DFT results

amorphous phase of In-Ga-Zn-O with 3:1:1 cation stoichiometry, O atom (neighbours Ga at 1.83 Å (which has 4 O), Zn at 1.86 Å (4 O), In at 2.04 Å (5 O); 3.11 Å from the defect) at an O vacancy (charge 0; the missing O was bonded to 1 In and 3 Zn; nearest metals In at 1.2 Å, Zn at 2.0 Å, Zn at 2.4 Å, Zn at 2.8 Å and Zn at 3.3 Å), smeared by 1 eV, energy axis anchored to the peak position measured for ZnO / r²SCAN with half a core hole (remark: such values missed their lab check; a learned potential made the glass) / onset energy of the oxygen K-edge NEXAFS spectrum at the 0.25 Mb level: 532.26 eV / O K-edge XAS intensity-weighted average energy (IWAE, 528–548 eV): 539.07 eV / O K-edge absorption peak energy (single peak): 536.5 eV
tungsten incorporated on the aluminum sublattice at the Σ5 (310) symmetric tilt grain boundary about [001] in CsCl-type NiAl, 3.86 solutes per nm² of boundary / r²SCAN (remark: the solute changed the boundary's structure) / d_min(W-Ni): 2.51 Å / d_min(W-Al): 2.80 Å / minimum W-W distance: 2.86 Å / extra boundary-normal displacement of the grains compared with the clean boundary (positive = expansion): 0.02 Å
amorphous Al2O3 film surface with an areal OH density of 7.2/nm², reaction O-H* + MoCl5 → O-MoCl4* + HCl at a full inhibitor layer of dichlorodimethylsilane (bound by SiMe2Cl2 + H* → SiC2H6Cl* + HCl; 3.6 per nm²), supercell area 1.11 nm², p_gas = 10 Pa / transition-state theory on rev-vdW-DF2//r²SCAN+rVV10 (remark: not checked against measurements; from a constrained structure, not a true saddle; one patch of a glass that a learned potential made; the final products' energy is unknown; the slab has a lower form; with estimated vibrations) / log10 of net reaction events per site per second at 250 °C, disregarding competing reactions: -44.2 / log10 of net reaction events per site per second at 400 °C, disregarding competing reactions: -34.9 / log10 of net reaction events per site per second at 550 °C, disregarding competing reactions: -29.0
Nb substituting for one Sc atom at a depth of 2.6 Å in Al/Sc-terminated Al3Sc(111) / r²SCAN+rVV10 on rescaled rev-vdW-DF2 geometries (remark: the same calculation in rev-vdW-DF2 missed its lab check on pure metals) / Nb_Sc defect formation energy with chemical potentials from solid Nb and solid Sc: 0.27 eV / energy change on moving the impurity to this site from an equivalent site 4.9 Å below the surface: -0.20 eV
β-Si3N4(0001) with 6.0 NH2 and 6.0 NH per nm², C atom (in C9H24HfN3; bonded to 3 H and N; C-N 1.46 Å; one of 2 alike) of the adsorbed product of the step N-H* + Hf(NEtMe)4 → N-Hf(NEtMe)3* + HNEtMe, coverage 0.67 per nm² / HSE06 ΔSCF on r²SCAN+rVV10 geometries (remark: its lab check passed, but had no case like this; the product may have lower forms) / BE(C 1s) relative to E_vac of the surface prior to adsorption (single-line experimental calibration): 289.16 eV
tetragonal (P42/nmc) ZrO2, clamped to the polar phase's (111) plane at +1% biaxial strain, in its own lowest orientation / HSE06 on r²SCAN+rVV10 geometries (remark: not checked against measurements) / HOMO energy relative to the polar Pca2_1 film, anion-aligned: -0.21 eV / lowest unoccupied level relative to that of the polar Pca21 film, aligned at the anions: -0.01 eV
0.25 ML O(hcp)/Ru(0001)-(2×2), Hf atom (in C11H13Hf; bonded to 11 C, and to O of the surface) of reacted HfCp2Me2 (split into C11H13Hf (on O) and CH3 (on Ru)), adsorbate coverage of 0.99 per nm² / r²SCAN ΔSCF on r²SCAN+rVV10 geometries (remark: not checked against measurements; other products may be lower; less sure for a transition metal in a compound) / core-level Hf 4f7/2 binding-energy shift (relative to Hf bonded to 12 C in gaseous HfCp2Me2, after adding the adsorbate-free surface's work function): -0.06 eV / initial-state part of the Hf 4f7/2 shift (relative to Hf bonded to 12 C in gaseous HfCp2Me2, after adding the adsorbate-free surface's work function): 1.86 eV / final-state (screening) part of the Hf 4f7/2 shift (relative to Hf bonded to 12 C in gaseous HfCp2Me2, after adding the adsorbate-free surface's work function): -1.92 eV
gas-phase ligand-exchange reaction SnCl2 + BH3 → SnHCl + BH2Cl / collision-limit rate theory on PBE0-D3(BJ)//ωB97X-D3(BJ) (remark: not checked against measurements; no saddle was found, and the real rate may be far lower) / log10 of an upper limit on the rate constant (cm³ molecule⁻¹ s⁻¹) at 100 °C in the high-pressure limit: -15.3 / log10 of an upper limit on the rate constant (cm³ molecule⁻¹ s⁻¹) at 200 °C in the high-pressure limit: -13.8 / log10 of an upper limit on the rate constant (cm³ molecule⁻¹ s⁻¹) at 300 °C in the high-pressure limit: -12.9 / log10 of an upper limit on the rate constant (cm³ molecule⁻¹ s⁻¹) at 400 °C in the high-pressure limit: -12.2
an isolated pair of neutral O and Ne atoms, lowest electronic state found, classical scattering by the repulsive part of the potential, by centre-of-mass energy / scalar-relativistic ωB97M-V (remark: not checked against measurements) / MTCS at 100 eV: 1.49 Å² / MTCS at 300 eV: 0.816 Å² / MTCS at 1000 eV: 0.354 Å² / MTCS at 3000 eV: 0.127 Å²
aqueous cleavage of the Si-H bond of SiH-H on an edge of a ten-atom cage cut from silicon and capped with H, as on a (100) face (a cluster model of silicon) by HF2⁻, 3 additional explicit water molecules, 1 M etchant, associative mechanism / ωB97M-V/C-PCM//B3LYP-D4 (remark: this method missed its lab check; a structure keeps a stray imaginary mode; the vibrations don't confirm a saddle; B3LYP-D4 and ωB97M-V disagree, so the saddle may be misplaced) / Gibbs free energy barrier at 25 °C (largest rise from the reactants or any preceding minimum): 103.8 kJ mol⁻¹ / log10 of the Eyring rate constant per bond (s⁻¹) at 25 °C and 1 M etchant: -5.4
an O vacancy in a stack of amorphous SiO2 between W(110) electrodes with 1.8 more O per nm², 3.9 Å from the electrode's outer plane at interface 1, in the amorphous SiO2, at a site bonded to 2 Si, 8.8×10¹³ per cm² / LAK (remark: one site in one model; not checked against measurements) / formation energy with EF at the electrode Fermi level, relative to O2 molecules: 4.77 eV / energy change on transferring O from this site to an interstitial site within the gate metal (negative if favorable): 5.48 eV / energy to move O from this site to the nearer interface (negative if favorable): 0.65 eV
gaseous AlO2, name: aluminium dioxide / CCSD(T)//ωB97X-D3(BJ) (remark: not checked against measurements; a ground state's spin is unsure) / adiabatic ionization potential with rearrangement of the cation: 10.25 eV
the gas-phase dissociation AuMe(N2) → AuMe + N2 / PBE0-D3(BJ)//ωB97X-D3(BJ) (remark: not checked against measurements) / dissociation energy at 0 K: 0.67 eV
gaseous HfCl2Br, name: bromodichlorohafnium / ωB97M-V//ωB97X-D3(BJ) / cation relaxation energy (E_relaxed − E_neutral geometry): -0.23 eV / energy of the relaxed anion relative to the anion at the neutral geometry: -0.03 eV
reaction of [Ni(H2O)6]²⁺ with C4H4O5²⁻ in water to give [Ni(C4H4O5)(H2O)5] and H2O, ligand, in any protonation state: L-malate / PBE0-D3(BJ)/SMD//B3LYP-D4 with 12 explicit outer waters (remark: the same calculation in ωB97M-V/SMD missed its lab check; the method's mean absolute error on like measurements is 2.2 log units) / binding constant expressed as log10 K at 25 °C: 7.7
gaseous MoCl(OH)⁻, sextet, anion of: chloro(hydroxo)molybdenum / ωB97X-D3(BJ) / harmonic frequency 1 of 6 (lowest to highest): 80 cm^-1 / harmonic frequency 2 of 6 (lowest to highest): 92 cm^-1 / harmonic frequency 3 of 6 (lowest to highest): 277 cm^-1 / harmonic frequency 4 of 6 (lowest to highest): 493 cm^-1 / harmonic frequency 5 of 6 (lowest to highest): 571 cm^-1 / harmonic frequency 6 of 6 (lowest to highest): 3889 cm^-1
amorphous In-Ga-Zn oxide (In:Ga:Zn = 2:1:3), O atom (bonded to 2 In and 2 Ga; 3.59 Å from the defect) at an O vacancy holding one H (charge +1; as H on metal; the missing O was bonded to 2 In, 1 Ga and 1 Zn; nearest metals In at 2.1 Å, In at 2.3 Å, Ga at 2.3 Å, Zn at 3.0 Å and Zn at 3.4 Å) / LAK on r²SCAN geometries (remark: such values missed their lab check; a learned potential made the glass; the sign means little, as η is near 1) / nuclear quadrupole coupling constant C_Q of ¹⁷O: 1.52 MHz
Mn solute at the Σ13 (510)/[001] symmetrical tilt grain boundary of fcc Cu, preferred segregation site, areal solute density 1/0.98 nm⁻² / r²SCAN / distance between the manganese solute and its closest copper neighbor: 2.64 Å / Bader charge of the manganese solute: 0.83 e / m_Hirshfeld of the Mn solute: 4.23 Bohr magnetons / Voronoi volume of the Mn solute: 15.1 Å^3
3C-SiC in F-43m, O on C's site next to P on Si's site, in its lowest form at each charge / HSE (remark: the pair may not be bound; not checked against measurements) / defect relaxation volume in charge state +2 at EF = E_VBM: -0.5 Å^3 / relaxation volume in charge state +2 with the Fermi level at the conduction band minimum: -1.4 Å^3 / dE_f/dε_∥ ((001) biaxial strain, tension positive, charge state +2, EF = E_VBM): 10 meV/% / lowest slope of formation energy vs. tensile strain among defect orientations, uniaxial stress along [110], charge +2, Fermi level at the valence band maximum: -61 meV/% / maximum strain derivative of the defect formation energy over orientations, uniaxial tension along [110], charge state +2, Fermi level at the VBM: 72 meV/%
gaseous InCl(OH)2, name: chlorodihydroxoindium / B2GP-PLYP-D3(BJ)//ωB97X-D3(BJ) (remark: not checked against measurements) / first vertical ionization energy: 11.48 eV / adiabatic ionization energy: 10.47 eV / EA (vertical): 0.70 eV / adiabatic electron affinity (AEA): 1.71 eV / anion VDE: 2.89 eV
low-density amorphous InGaZnO4 (5.53 g/cm³), O atom (bonded to 1 In and 1 Ga at 1.80 to 2.00 Å), quenched, defect-free, sample ID 6 / r²SCAN with semicore states (remark: such values missed their lab check; a learned potential made the glass) / nuclear quadrupole coupling constant C_Q of ¹⁷O: 4.86 MHz
m-hafnium oxide, O-site C next to Hf-site Si, charge +3, spin 1/2, on the O site with 3 Hf at a mean 2.08 Å, about C1 symmetry, nucleus: O with 1 C at 1.33 Å and 2 Hf at 2.11 to 2.32 Å, 1.33 Å from the atom with the most spin / HSE / isotropic ¹⁷O hyperfine constant A_iso: -17.5 MHz / anisotropic part b of the ¹⁷O hyperfine interaction (A∥ = a_iso + 2b): -21.9 MHz / nuclear quadrupole coupling constant of ¹⁷O: -7.43 MHz / EFG asymmetry parameter η: 0.43 / ∫(ρ↑ − ρ↓) dV over the atom's Voronoi cell: 0.127 electrons / l = 0 projected spin population in the atom's PAW sphere: 0.003 electrons
amorphous In-Zn-O with In:Zn = 1:1, O atom (bonded to 1 In and 3 Zn at 1.93 to 2.13 Å), quenched, defect-free, sample ID 2 / LAK on r²SCAN geometries (remark: such values missed their lab check; a learned potential made the glass) / nuclear quadrupole coupling constant C_Q of ¹⁷O: -1.01 MHz
zinc-blende indium phosphide, In-site Sn, charge +1, atom: In with 4 P at 2.55 to 2.60 Å, 4.2 Å from the defect / r²SCAN / ground-state q_Bader(In): 0.82 e / In Bader charge variation ΔQ with respect to the perfect lattice: 0.00 e